Computed values

Task: estimate the r2SCAN meta-GGA result for the bound vacancy–iodine pair in molybdenum (space group Im3̄m, #229) (I next to 14 Mo) (remark: not checked against measurements; the small cell strains the interstitial, raising its energy).
Answer: interstitial I–vacancy binding energy without zero-point correction (positive = attractive) 10.53 eV and interstitial I–vacancy binding energy including zero-point energy (positive = attractive) 10.54 eV